- Ga₃AlBP₅ (R3m, no. 160): r²SCAN directionally averaged hole effective mass (harmonic mean) 0.261 mₑ
- Ga₂Al₂As₂PSb (P2, no. 3): HISS directionally averaged hole effective mass (harmonic mean) 0.223 mₑ, arithmetic mean of the Voigt and Reuss shear moduli 47.85 GPa, Hill Young's modulus EH 119.0 GPa, max. Γ phonon freq. (computed cell) 406.1 cm^-1, energy of mixing ΔE_mix (reference states: Ga₂Al₂As₃Sb and Ga₂Al₂P₃Sb, both in space group Cmm2) 3.040 meV/atom, Poisson's ratio from the Hill-averaged bulk and shear moduli 0.243
- Li₂InBiCl₆ (R3̄, no. 148): PBEsol directionally averaged hole effective mass (harmonic mean) 0.696 mₑ, arithmetic mean of the Voigt and Reuss shear moduli 8.25 GPa, Hill Young's modulus EH 21.29 GPa, Poisson's ratio from the Hill-averaged bulk and shear moduli 0.291, longitudinal sound velocity vl (polycrystalline) 2.923 km s⁻¹
- RbZnLuBr₆ (P312, no. 149): PBEsol+D3(BJ) directionally averaged hole effective mass (harmonic mean) 1.453 mₑ